Sr2Cu3Zn2 (space group C2/m); r²SCAN; ε_1 at 633 nm -8.0; ε_2 at 633 nm 8.0
trigonal Ba2NiZn6 (space group P-3m1); r²SCAN; ε_1 at 633 nm -6.8; ε_2 at 633 nm 13
monoclinic Au2SbSe (space group Cm); r²SCAN; ε_1 at 633 nm 9.0; ε_2 at 633 nm 13
cubic FeRh6Ir (space group Fm-3m); r²SCAN; ε_1 at 633 nm -33; ε_2 at 633 nm 35
SrAg2Ga6 (space group Immm); r²SCAN; ε_1 at 633 nm -2.0; ε_2 at 633 nm 32
orthorhombic Y2Ni5Zn5 (space group Pmmm); r²SCAN; ε_1 at 633 nm -6.6; ε_2 at 633 nm 12
tetragonal NbW2 (space group I4/mmm); r²SCAN; ε_1 at 633 nm -2.5; ε_2 at 633 nm 24
rhombohedral CaNiCu2Ga4 (space group R-3m); r²SCAN; ε_1 at 633 nm -4.1; ε_2 at 633 nm 12